Computed values

With r2SCAN, we obtain for Ba3CdTe2O9 (space group P-3m1) an absorption of a small sphere in water (400 to 700 nm) of 7.0 μm²/μm³ and an absorption of a small sphere in water (700 to 1350 nm) of 18 μm²/μm³. With r2SCAN, we obtain for ordered Mg4In2.5Ga0.5 (space group I-4) an absorption of a small sphere in water (400 to 700 nm) of 6.7 μm²/μm³ and an absorption of a small sphere in water (700 to 1350 nm) of 1.6 μm²/μm³.